MgZnO2, Pmc2₁ phase, with 12.5% of Zn replaced by Sb (2.6 × 10^21 cm^-3), ordered alloy, periodic neutral dopants, undoped r2SCAN lattice, site symmetry m, no SOC by TASK on r²SCAN geometries (remark: not checked against measurements; the host is distorted throughout the cell; another form is close in energy, and other methods may prefer it) → mean energy of the majority-spin Sb p level in the conduction band (above the valence band edge) 5.43 eV, bottom of the majority-spin Sb p level in the conduction band (above the valence band edge) 4.67 eV, top of the majority-spin Sb p level in the conduction band (above the valence band edge) 6.92 eV, filling of the majority-spin Sb p level in the conduction band 0.0 %, share on Sb of the majority-spin Sb p level in the conduction band 45 %
amorphous InGaZnO4 (a-InGaZnO4), Ga atom (bonded to 3 O and 1 H; to 4 O without the defect; 1.44 Å from the defect) at an O vacancy with one H 2.4 Å away (charge -1; as H on metal; the missing O was bonded to 3 In and 1 Ga; the metals nearest to the vacant site are Ga at 1.4 Å, In at 1.9 Å, In at 2.1 Å, In at 2.5 Å and Ga at 3.4 Å) by DFT (r2SCAN) (remark: not checked against measurements; a learned potential made the glass; it may ionize in a larger cell; metals trap two of the electrons, and in HSE06 such forms are almost never as stable as charge +1; without the cell's charged background, about 0.2 eV higher per unit of positive charge; with the core hole its sign may differ) → initial-state Ga 1s binding energy relative to the average for gallium in the defect-free film 0.31 eV, initial-state Ga 1s core-level binding energy shift relative to the same atom in the defect-free structure -0.01 eV